Calculated properties

| formula | symmetry | case | functional | remark | result | observed |
|---|---|---|---|---|---|---|
| Ca2Pb3O8 | C2/m | at 10 GPa | GGA-PBEsol | - | lowest Γ-point phonon frequency excluding acoustic modes (imaginary reported as negative) 66.29 1/cm; average high-frequency dielectric constant 4.582; n_avg (long-wavelength limit, mean over directions) 2.141 | - |
| In₄PAs₂Sb | #115 | - | r²SCAN+D4 | - | ΔEf -0.31 eV/atom | - |
| Y₂ZrN₃ | #139 | - | GGA-PBEsol | - | mean atomic volume 13.3 Å³ per atom | - |
| VTiTaC3 | C2 | - | r²SCAN | - | mean atomic volume 10.1 Å³ per atom | - |
| Sr₈Pt₂PdAu | #2 | - | GGA-PBEsol | - | ΔEf -0.49 eV/atom | - |
| Al₇P₂AsSb₄ | #160 | - | GGA-PBEsol | doubtful | κL,c(300 K) 17.58 W/mK | - |
| Ba₂FeO₂F₂ | #139 | constrained to the Sr₂FeO₂F₂ lattice | PBEsol+SOC | - | DOS near EF (about ±0.2 eV) 0.314 states/eV per atom; largest on-site spin moment 2.894 μB; maximum absolute site-resolved orbital moment m_orb 0.037 μB | - |
| Co₂PdSn₄ | #166 | (0001) in-plane biaxial strain of +2.25%, no out-of-plane cell relaxation | r²SCAN | - | lowest Γ-point phonon frequency excluding acoustic modes (imaginary reported as negative) 83.21 1/cm | - |
| W₂N (ditungsten nitride) | #194 | biaxially strained by +0.8% in the (0001) plane | MS2 | - | calculated VBM–CBM gap 0.00 eV | - |
| CsTl₂NbSe₄ | #121 | - | AM05 | - | ΔEf -0.72 eV/atom | - |
| Cs₂NaLuF₆ | #225 | - | HSE | - | ΔEf -3.44 eV/atom | - |
| RhPtCu₄ | #123 | - | GGA-PBEsol | - | DOS near EF (about ±0.2 eV) 0.769 states/eV per atom; VRH shear modulus G 65.64 GPa; VRH Young's modulus 177.7 GPa; elastic stiffness coefficient c11 291.7 GPa; elastic stiffness coefficient c12 148.5 GPa; elastic stiffness coefficient c13 188.8 GPa | - |
| Ca₂RhGaN | #123 | - | PET-OMat-S (machine-learned potential) | - | mean atomic volume 19.3 Å³ per atom | - |
| rock-salt SnAs | Fm-3m | - | GGA-PBEsol | without LO-TO splitting | maximum zone-center phonon frequency (no LO-TO splitting) 95 1/cm | - |
| BaSrAu₂P₂ | #44 | - | DFT-LDA | - | mean atomic volume 23.4 Å³ per atom | - |
| zinc-blende magnesium telluride | - | uniaxially strained by +0.8% along [001] | GGA-PBEsol | without LO-TO splitting | maximum zone-center phonon frequency (no LO-TO splitting) 240 1/cm | unstrained MgTe (phase not stated): zone-centre TO phonon 235 cm⁻¹ (300 K, Raman spectroscopy) |
| KLuO2 | P63/mmc | - | MACE-MPA-0 (machine-learned potential) | - | lowest Γ-point phonon frequency excluding acoustic modes (imaginary reported as negative) 39.25 1/cm | - |
| GeIn₄STe₆ | #164 | constrained to the GeAs₄STe₆ lattice | TASK | - | DOS near EF (about ±0.4 eV) 0.232 states/eV per atom | - |
| Ca₂In₄SO₇ | #160 | - | HSE | - | electron effective mass m* 0.29 mₑ | - |
| Ti₂Ge | #140 | - | MACE-MPA-0 (machine-learned potential) | - | ΔEf -0.55 eV/atom | - |
| anatase-type tin(IV) oxide | - | - | HSE | - | density 6.167 g/cc; average nearest-neighbor distance ⟨dNN⟩ 2.051 Å; unit-cell edge length a 3.988 Å; cell parameter along the c axis 10.21 Å; shortest interatomic distance involving Sn 2.051 Å | SnO2 (tetragonal, P42/mnm): density 7 g/cm³ |
| ReNCl₄ (rhenium nitride tetrachloride) | #79 | pressure: 4 GPa | HSE | - | calculated VBM–CBM gap 1.65 eV | - |
| PtIr₂Cu₃ | #187 | - | HSE | - | K0 232 GPa | - |
| In4P3As | P-43m | - | rSCAN | - | calculated VBM–CBM gap 0.73 eV | - |
| Si5C | P3m1 | - | r²SCAN+rVV10 | - | mean atomic volume 16.7 Å³ per atom | - |
| SnB₂Se₄ | #97 | - | GGA-PBEsol | - | lowest Γ-point phonon frequency excluding acoustic modes (imaginary reported as negative) 17.06 1/cm; mean κ_lat (T = 300 K) 1.966 W/mK; κL,c(300 K) 4.420 W/mK; average lattice thermal conductivity of the isotopically pure crystal at 300 K 2.123 W/mK | - |
| BaPt | #166 | - | PET-OMat-S (machine-learned potential) | - | lowest Γ-point phonon frequency excluding acoustic modes (imaginary reported as negative) 50.70 1/cm | - |
| Sc2PbSnO6 | R-3 | - | PET-MAD-S 1.6 (machine-learned potential) | - | lowest Γ-point phonon frequency excluding acoustic modes (imaginary reported as negative) 38.17 1/cm; mean κ_lat (T = 300 K) 1.982 W/mK; κph(300 K) perpendicular to the c axis 2.090 W/mK; κL,c(300 K) 1.764 W/mK; average lattice thermal conductivity of the isotopically pure crystal at 300 K 1.983 W/mK | - |
| SrOs2O6 | P-31m | - | rev-vdW-DF2 | without LO-TO splitting | maximum zone-center phonon frequency (no LO-TO splitting) 649 1/cm | - |
| Nb₂Ag | #69 | constrained to the Nb₂Cu lattice | GGA-PBEsol | - | average nearest-neighbor distance ⟨dNN⟩ 2.690 Å; mean distance d_avg of the 12 nearest atoms from the Ag site 2.816 Å | - |
| AgCu2AsTe4 | I-42m | -0.8% biaxial strain in the (001) plane | r²SCAN | - | mean atomic volume 27.9 Å³ per atom | - |
| MgTaIr₂ | #123 | - | PET-OMAD-S (machine-learned potential) | - | mean atomic volume 15.4 Å³ per atom | - |